Simulation summary

Q: What does r2SCAN give for LiNbO$_3$ (space group Pm$\bar{3}$m)?
A: The ρ is 4.040 g/cm3, the average nearest-neighbor distance is 2.129 Å, the length of lattice vector a is 3.931 Å and the average distance from the Li site to its 12 nearest neighbors is 2.780 Å.
In experiments on LiNbO3 (R3c), the density is 4.64 g/cm³ (298 K).

Q: What does PBEsol give for SnPbSeTe (space group P4/mmm)?
A: The ρ is 7.390 g/cm3, the average nearest-neighbor distance is 3.098 Å, the length of lattice vector a is 4.382 Å, the lattice parameter c is 6.232 Å and the average distance from the Pb site to its 6 nearest neighbors is 3.104 Å.